Within r²SCAN+U, mullite-type Bi2Fe4O9 is found to have an energy gain ΔE of the lowest spin order identified, collinear or noncollinear, vs. the candidate's own order of 5.5 meV per magnetic atom, a noncollinear stabilization energy with the crystal structure held fixed of 6.5 meV per magnetic atom, an energy lowering from the most stable collinear to a non-collinear spin structure of 5.5 meV per magnetic atom, a stabilisation energy of non-coplanar magnetic order with respect to the lowest-energy planar or collinear order of 0.0 meV per magnetic atom, a magnetization allowing for noncollinear spins of 0.00 T and a net magnetization per magnetic atom after relaxation of the spin directions of 0.00 μB.
Within r²SCAN+U, delafossite silver ferrite in R-3m, no. 166 is found to have an energy gain ΔE of the lowest spin order identified, collinear or noncollinear, vs. the candidate's own order of 0.0 meV per magnetic atom, a noncollinear stabilization energy with the crystal structure held fixed of 0.0 meV per magnetic atom, an energy lowering from the most stable collinear to a non-collinear spin structure of 0.0 meV per magnetic atom, a stabilisation energy of non-coplanar magnetic order with respect to the lowest-energy planar or collinear order of 0.0 meV per magnetic atom, an energy of the FM state above the lowest magnetic order (collinear or noncollinear) of 12 meV per magnetic atom and a magnetization allowing for noncollinear spins of 0.00 T.